{"compound": "monoclinic GaInTe₃(1 0 0) surface", "space_group": "C2", "system": "19.1 Å thick film", "method": "DFT-PBEsol", "remark": "doubtful: the cell's symmetry or starting geometry may have kept it from a lower structure", "γ_surf [J m-2]": 0.44}